Compound & System & Functional & Remark & Surface stress along the 6.40 Å cell edge (tensile positive) [N/m] & Surface stress σ_s perpendicular to the 6.40 Å cell vector (negative if compressive) [N/m] & Surface shear stress magnitude along the 6.40 Å cell vector [N/m] \\
\hline
free-standing rutile (P42/mnm) SnO2(110) slab with 4 cation layers & 2×1 cell, 1 × (O → 2 Cl) on each face, 43 Å² cell & r²SCAN+rVV10 & not checked against measurements & -0.05 & -0.67 & 0.00 \\